- isolated Ru adatom on Ru(10$\bar{1}$0): DFT (PBEsol) (remark: the same calculation in r2SCAN+rVV10 missed its lab check on metal adatoms; functionals disagree on its spin) E$_{ads}$ (vs. isolated atom, negative = bound) -6.855 eV
- Mn adatom on Cu(111): r²SCAN+rVV10 (remark: this method missed its lab check on metal adatoms) E$_{ads}$ (vs. isolated atom, negative = bound) -2.705 eV